When a surface C atom (bonded to 3 H, and to C of the adsorbate; 1.6 Å above the adsorbate-free surface's top heavy atom) beside reacted CO2 (turned into C2H3O2 (with CH3 from the slab, on Si)) on α-cristobalite SiO2(101) with 4.9 Si-CH3 per nm² (coverage 0.61 per nm²) is calculated with r2SCAN ΔSCF on r2SCAN+rVV10 geometries (remark: its lab check passed, but had no case like this; other products may be lower), the C 1s BE (vs. E_vac of the adsorbate-free surface, one-point calibration to experiment) is 290.59 eV.